With r2SCAN, we obtain for MgLaSn (I4/mmm) a directionally averaged bare plasma frequency of 2.369 eV, a ħω_p,ab of 2.496 eV, a ħω_p,c of 2.091 eV, a ⟨ρλ⟩ (orientational average) of 32.42 10⁻¹⁶ Ω m², an in-plane ρλ product of 32.64 10⁻¹⁶ Ω m² and a ρ0λ along c of 31.99 10⁻¹⁶ Ω m².
Calculations on RhPd (P-6m2) (on the lattice of PtPd) with LDA (remark: doubtful) yield a directionally averaged bare plasma frequency of 6.111 eV, a ħω_p,ab of 6.230 eV, a ħω_p,c of 5.865 eV, a ⟨ρλ⟩ (orientational average) of 4.851 10⁻¹⁶ Ω m², an in-plane ρλ product of 5.139 10⁻¹⁶ Ω m² and a ρ0λ along c of 4.363 10⁻¹⁶ Ω m².
Calculations on RuNi3Ge2 (P4mm) with PBEsol yield a directionally averaged bare plasma frequency of 2.757 eV, a ħω_p,ab of 2.768 eV, a ħω_p,c of 2.735 eV, a ⟨ρλ⟩ (orientational average) of 15.73 10⁻¹⁶ Ω m², an in-plane ρλ product of 14.95 10⁻¹⁶ Ω m² and a ρ0λ along c of 17.56 10⁻¹⁶ Ω m².
Calculations on SrAuSi (Pmma) with r2SCAN yield a directionally averaged bare plasma frequency of 4.340 eV and a ⟨ρλ⟩ (orientational average) of 20.10 10⁻¹⁶ Ω m².